Calculations on 3-hexyne adsorbed on Si(100)-(2×1), with one H on each dimer atom (molecularly adsorbed at 0.85 per nm²) with r²SCAN+rVV10 (remark: at best metastable, as a reacted form is lower in r2SCAN+rVV10) yield a net charge of the adsorbed species by Bader partitioning of -0.01 e and an E<sub>vac</sub>(after adsorption) − E<sub>vac</sub>(before adsorption) of -0.09 eV.
Calculations on a Ga atom (neighbours O at 1.86, 1.90, 1.91 and 1.94 Å; nearest metal Zn at 2.94 Å; 2.05 Å from the defect) at an O vacancy (charge +1; the missing O was bonded to 2 In and 2 Ga; nearest metals In at 2.0 Å, Ga at 2.1 Å, Ga at 2.3 Å, In at 2.6 Å and Zn at 2.9 Å) in InGaZnO<sub>4</sub> (amorphous) with r2SCAN meta-GGA (remark: a learned potential made the glass; it may ionize in a larger cell; this form is never the stable one in HSE06) yield a l = 0 component of the spin population in the atom's PAW augmentation sphere of 0.015 electrons, an α minus β p-electron population in the atom's PAW sphere of 0.023 electrons and a net spin of d character in the atom's projector augmented-wave sphere of 0.015 electrons.
Calculations on the reaction N-H* + MoO2(acac)2 → N-MoO2(acac)* + Hacac (MoO2(acac)2 = bis(acetylacetonato)dioxomolybdenum) at a full inhibitor layer of acetic acid (bound by AcOH + NH2* → C2H3O2* + NH3; 4.3 per nm²), less one molecule per cell, on amorphous Si<sub>3</sub>N<sub>4</sub> with 4.3 NH<sub>2</sub> and 4.3 NH per 100 Å² of surface (cell footprint 1.16 nm²) with r²SCAN+rVV10 (remark: one patch of a glass that a learned potential made; the slab has a lower form) yield a Bader net atomic charge of the reacting N at the saddle point of -1.99 e, a Bader net atomic charge of the reacting H at the saddle point of 0.58 e, a Bader net atomic charge of the reacting Mo at the saddle point of 2.71 e and a Bader net atomic charge of the reacting O at the saddle point of -1.23 e.
With HSE06 hybrid DFT, we obtain for CuCa (P2<sub>1</sub>/m, monoclinic) (r²SCAN geometry, b < a < c setting) a ρ·λ (constant-MFP model, with ρ taken as 3/Tr σ) of 18.0 ×10⁻¹⁶ Ω m².
With harmonic transition-state theory on r²SCAN+rVV10//rev-vdW-DF2, we obtain for the reaction BC* → B* + C* on Si-terminated MnP-type RhSi(011) (axes b < a < c) (remark: the same calculation in rev-vdW-DF2 missed its lab check on barriers; only an estimate, as no saddle converged) a log10 of the rate constant of the forward reaction in s⁻¹ at 200 °C of -9.5, a log10 of the rate constant of the forward reaction in s⁻¹ at 300 °C of -5.6, a log10 of the rate constant of the forward reaction in s⁻¹ at 400 °C of -2.8 and a log10 of the reverse rate constant in s⁻¹ at 300 °C, per site at unit coverages of 4.5.
With r2SCAN meta-GGA, we obtain for the Σ35 (513)[11-2] symmetric tilt grain boundary in CsCl-type RuAl (remark: not checked against measurements) a work of separation of the interface of 3.62 J/m2.
Calculations on a nickel atom occupying a carbon lattice site in W<sub>2</sub>C (P-31m, trigonal) (energetically preferred inequivalent site, rich-limit μ set by the bulk elements or by vacancies forming spontaneously, secondary compounds excluded) with PBEsol on r²SCAN geometries (remark: not checked against measurements) yield a defect formation energy of dissolved Ni, W-rich chemical potentials, bulk Ni reference of 3.50 eV and a defect formation energy of dissolved Ni, C-rich chemical potentials, bulk Ni reference of 3.70 eV.
Calculations on substitutional hydrogen on an oxygen site, H_O, in amorphous indium gallium zinc oxide (In:Ga:Zn = 2:1:1) (averaged over sites) with r²SCAN + transition-state theory (remark: a learned potential made the glass; not checked against measurements) yield a base-10 logarithm of the transition-state-theory rate (per second) for metal-bound H to hydroxyl conversion over the lowest barrier, q = +1, 100 °C of -1.5, a base-10 logarithm of the transition-state-theory rate (per second) for metal-bound H to hydroxyl conversion over the lowest barrier, q = +1, 250 °C of 2.6 and a base-10 logarithm of the transition-state-theory rate (per second) for metal-bound H to hydroxyl conversion over the lowest barrier, q = +1, 400 °C of 5.0.
With HSE06 hybrid DFT, we obtain for orthorhombic Ni<sub>2</sub>BaP<sub>4</sub> (r2SCAN-relaxed structure, a < b < c) a product of bulk resistivity and electron mean free path for current along a, with constant mean free path of 38.8 ×10⁻¹⁶ Ω m², a product of bulk resistivity and electron mean free path for current along b, with constant mean free path of 18.5 ×10⁻¹⁶ Ω m², a c-axis ρ₀λ figure of merit in the constant-mean-free-path approximation of 36.4 ×10⁻¹⁶ Ω m² and a ρ·λ (constant-MFP model, with ρ taken as 3/Tr σ) of 27.9 ×10⁻¹⁶ Ω m².
Calculations on a surface Zn atom (bonded to 3 F and O, and to Cl of the adsorbate; 1.4 Å below the adsorbate-free surface's top heavy atom; Zn-F 1.93 to 2.13 Å, Zn-O 2.05 Å, Zn-adsorbate Cl 2.30 Å) beside reacted HfCl4 (split into Cl3Hf (on F, O and Zn) and Cl (on Zn)) on fluorinated wurtzite ZnO(10-10), with 11.9 F per nm² (coverage = 0.75/nm2) with HSE06 ΔSCF on r²SCAN+rVV10 geometries (remark: its lab check passed, but had no case like this; the surface is metastable, as it has a lower form; other products may be lower) yield a Zn 2p3/2 BE shift from the substrate signal of 1.10 eV.
With r²SCAN+rVV10, we obtain for one He atom in amorphous phase of Ga<sub>2</sub>O<sub>3</sub> (guest in the most stable position of one cell, its centre 2.43 Å from the nearest atom of the empty glass, nearest guest–host pair He–O at 2.50 Å) (remark: not checked against measurements; a learned potential made the glass) an E<sub>sol</sub> (vs. free gas, < 0 if bound) of 0.10 eV and an E<sub>sol</sub>(with ZPE) − E<sub>sol</sub>(without ZPE) of 0.05 eV.
Calculations on dissociation of adsorbed SiF<sub>3</sub>CH<sub>3</sub> into adsorbed SiF<sub>2</sub>CH<sub>3</sub> and an adsorbed F atom on Ni-terminated δ-Ni<sub>2</sub>Si(100) (axes b < a < c) with optB88-vdW//rev-vdW-DF2 (remark: the same calculation in rev-vdW-DF2 missed its lab check; the saddle is mainly another motion than the bond's breaking) yield an E<sub>TS</sub> − E<sub>IS</sub>, with the adsorbed reactant as initial state of 1.10 eV and a transition-state energy referenced to the vapor-phase reactant of 0.59 eV.